The reaction Zr* + 4 F* + 2 Ga(NMe2)3(g) → Zr vacancy + ZrF2(NMe2)2(g) + 2 GaF(NMe2)2(g) at a top Zr atom (originally bonded to 6 F; already out on the surface, 6.4 Å from its lattice site) on fluorinated monoclinic ZrO2(-111), with 18.0 F per nm² (in a rebuilt form of the surface, 1.33 nm² cell) was studied in HSE06-D3(BJ)//r2SCAN+rVV10 (remark: r2SCAN+rVV10 missed its lab check on which materials etch; the surface has many rebuilt forms, and lower ones may exist; the surface is metastable, as it has a lower form), where its overall reaction energy per removed atom equals 3.28 eV.
The reaction Sc* + 3 F* + 2 NH3(g) → Sc vacancy + ScF(NH2)2(g) + 2 HF(g) at a top Sc atom (originally bonded to 5 F) on (100) ScF3 at the fivefold site (lateral cell area of 1.62 nm²) was studied in ωB97M-V//r2SCAN+rVV10 (remark: r2SCAN+rVV10 missed its lab check on which materials etch; includes a rearrangement of the surface; the vacancy's form may be peculiar to r2SCAN+rVV10), where its overall reaction energy per removed atom equals 8.06 eV.
The etch reaction AlF3(s) + Htfac(g) → AlF2(tfac)(g) + HF(g) (tfac = trifluoroacetylacetonate) of AlF3(s) (space group R-3c) was studied in HSE06-D3(BJ)//r2SCAN+rVV10 (remark: only r2SCAN+rVV10 has a lab check's verdict), where its overall reaction energy per removed atom equals 2.10 eV.
The reaction Hf* + 4 F* + 3 H(Me2amd)(g) → Hf vacancy + HfF(Me2amd)3(g) + 3 HF(g) (Me2amd = N,N'-dimethylacetamidinate) at a top Hf atom (originally bonded to 6 F) on HfF4(-111) facet (lateral cell area of 1.78 nm²) was studied in HSE06-D3(BJ)//r2SCAN+rVV10 (remark: r2SCAN+rVV10 missed its lab check on which materials etch), where its overall reaction energy per removed atom equals 3.92 eV.
Within r2SCAN+rVV10, the reaction Ga* + 3 F* + Hdmae(g) → Ga vacancy + GaF2(dmae)(g) + HF(g) (dmae = 2-dimethylaminoethoxide) at a top Ga atom (originally bonded to 5 F) on (01-12) GaF3 at the fivefold site (lateral cell area of 2.01 nm²) (remark: this method missed its lab check on which materials etch) is found to have an overall reaction energy per removed atom of 3.66 eV.
Within r2SCAN+rVV10, the reaction Zr* + 4 F* + 4 CH4(g) → Zr vacancy + Zr(CH3)4(g) + 4 HF(g) at a top Zr atom (originally bonded to 6 F) on amorphous ZrF4 (1.39 nm² cell) (remark: this method missed its lab check on which materials etch; one site of one small amorphous model) is found to have an overall reaction energy per removed atom of 12.98 eV.